{"formula": "TaPd2", "sg": "Immm", "xc": "HSE06", "near-Fermi-level density of states (DOS, window half-width ≈ 0.2 eV) [states/eV per atom]": 0.471, "average band velocity magnitude at EF [10⁵ m/s]": 6.228}
{"formula": "GeSeTe", "sg": "P3m1", "case": "sheet, layer count 4", "xc": "r2SCAN+D3(BJ)", "mean nearest-neighbour (NN) spacing [angstrom]": 2.652, "vertical distance between the top and bottom atoms [angstrom]": 22.93, "mean interlayer d-spacing [angstrom]": 6.553}
{"formula": "ordered Mg0.2Cd0.8Se (100)", "sg": "I-4", "case": "film thickness 19.1 Å", "xc": "BEEF-vdW", "ionisation energy [eV]": 5.78}
{"formula": "TiW2Mn", "sg": "P4/nmm", "xc": "PBEsol+DMFT", "maximum long-time d-shell magnetic moment in the paramagnetic phase [Bohr magnetons]": 0.159, "maximum instantaneous local moment of a d shell [Bohr magnetons]": 1.910, "ratio of the quasiparticle effective mass to the band mass": 1.145}